{"compound": "diffusion of the Si self-interstitial along the (114)[1-10] symmetric tilt grain boundary in C11b MoSi2", "method": "DFT (PBEsol)", "remark": "not checked against measurements", "segregation energy referenced to the identical defect in bulk MoSi₂ (negative values favor segregation) [eV]": -3.25}